DFT results

| formula | space group | case | functional | result |
|---|---|---|---|---|
| ordered Pb₂Si₀.₅Ge₂.₅ | Cm | on the lattice of Sn4SiGe5 | DFT-PBEsol | lowest optical phonon at the zone centre (negative if imaginary) 14.94 cm⁻¹ |
| Cu2CaSnSe3S | Cm | - | PET-OMat-S (machine-learned potential) | lowest optical phonon at the zone centre (negative if imaginary) 42.54 cm⁻¹ |
| ZnO | F-43m | -2.4% uniaxial strain along [110] | DFT-r2SCAN | lowest optical phonon at the zone centre (negative if imaginary) 386.4 cm⁻¹ |
| CaMgAu₂In₂ | P3̄m1 | - | DFT-r2SCAN | lowest optical phonon at the zone centre (negative if imaginary) 42.53 cm⁻¹ |
| AuPS2 | Pm | +2% biaxial strain in the (100) plane | rev-vdW-DF2 | lowest optical phonon at the zone centre (negative if imaginary) 77.55 cm⁻¹ |
| HfPt2Se3Te3 | P3m1 | - | r²SCAN+D3(BJ) | lowest optical phonon at the zone centre (negative if imaginary) 21.71 cm⁻¹ |
| alpha-titanium | P6₃/mmc | -0.5% uniaxial strain along [11-20] | DFT (LDA) | lowest optical phonon at the zone centre (negative if imaginary) 99.51 cm⁻¹ |
| KRbAl2S4 | Pm | - | DFT (LDA) | lowest optical phonon at the zone centre (negative if imaginary) 41.56 cm⁻¹; mean electronic relative permittivity 3.511; long-wavelength refractive index (mean over directions) 1.874 |
| CdSb₂ | P4₃2₁2 | - | DFT-r2SCAN | lowest optical phonon at the zone centre (negative if imaginary) 22.08 cm⁻¹ |
| ordered SbP₀.₇₅As₁.₂₅Al | Cm | - | DFT-r2SCAN | lowest optical phonon at the zone centre (negative if imaginary) 24.48 cm⁻¹ |
| ordered In₀.₄Al₀.₆As₀.₂Sb₀.₈ | R3m | - | DFT-PBEsol | lowest optical phonon at the zone centre (negative if imaginary) 27.66 cm⁻¹ |
| BaPbI | R3̄m | +3% uniaxial strain along [11-20] | r²SCAN+D3(BJ) | lowest optical phonon at the zone centre (negative if imaginary) 35.63 cm⁻¹ |
| CuBS₂ | I4̄2d | - | DFT-PBEsol | lowest optical phonon at the zone centre (negative if imaginary) 103.2 cm⁻¹; mean electronic relative permittivity 8.666; long-wavelength refractive index (mean over directions) 2.944 |
| NiB | Cmcm | -4.5% uniaxial strain along [010] | MACE-MPA-0 (machine-learned potential) | lowest optical phonon at the zone centre (negative if imaginary) 211.4 cm⁻¹ |
| Ba₂LaTaO₆ | C2/m | at 5 GPa | DFT-PBEsol | lowest optical phonon at the zone centre (negative if imaginary) 71.57 cm⁻¹ |
| TiCo₂Ge | Fm3̄m | +2% biaxial strain in the (110) plane, other dimensions held | PET-OMat-S (machine-learned potential) | lowest optical phonon at the zone centre (negative if imaginary) 179.6 cm⁻¹ |
| Cs₂GeCl₂Br₂ | I4/mmm | - | SevenNet-0 (machine-learned potential) | lowest optical phonon at the zone centre (negative if imaginary) -120.6 cm⁻¹ |
| ordered Ir₂NiAl₀.₅In₂.₅ | I4/mmm | - | DFT-r2SCAN | lowest optical phonon at the zone centre (negative if imaginary) 67.46 cm⁻¹ |
| ordered MgS₀.₅Se₀.₅ | R3̄m | +1% biaxial strain in the (0001) plane | DFT-r2SCAN | lowest optical phonon at the zone centre (negative if imaginary) 133.4 cm⁻¹; mean lattice thermal conductivity at 300 K 4.914 W/(m K); lattice thermal conductivity across the c axis at 300 K 4.929 W/(m K); lattice thermal conductivity along the c axis at 300 K 4.884 W/(m K); mean lattice thermal conductivity at 300 K with a single isotope of each element 5.033 W/(m K) |
| Mg₃PCl₃ | Pm | - | DFT-r2SCAN | lowest optical phonon at the zone centre (negative if imaginary) 64.29 cm⁻¹; mean electronic relative permittivity 3.135; long-wavelength refractive index (mean over directions) 1.770 |
| K2CaPbBr6 | R3 | - | PET-OMAD-S (machine-learned potential) | lowest optical phonon at the zone centre (negative if imaginary) 43.62 cm⁻¹ |
| Cu2InBSe4 | I-4 | - | SG4 | lowest optical phonon at the zone centre (negative if imaginary) 52.82 cm⁻¹ |
| Zr₂Co₂Ag | Immm | -0.75% biaxial strain in the (001) plane | DFT-PBEsol | lowest optical phonon at the zone centre (negative if imaginary) 110.1 cm⁻¹ |
| ordered SnS₀.₄Se₀.₄Te₀.₂ | R3m | - | DFT-r2SCAN | lowest optical phonon at the zone centre (negative if imaginary) 30.12 cm⁻¹ |